vanadium trifluoride oxide in Pm was studied in r2SCAN+rVV10, where its formation energy from the elements equals -2.87 eV per atom.
Rb3Li2PuBr9 in P-3m1 was studied in r2SCAN+rVV10, where its formation energy from the elements equals -1.80 eV per atom.